Simulation summary

Compound & Space group & Functional & Theoretical direct–fundamental bandgap difference (TASK) [eV] \\
\hline
SnSi & F-43m & TASK & 0.36 \\
SnGe$_{2}$O$_{6}$ & #60 & TASK & 0.00 \\
InS & C2/m & TASK & 0.21 \\
aluminum titanium tantalum oxide AlTiTaO$_{6}$ & #102 & TASK & 0.00 \\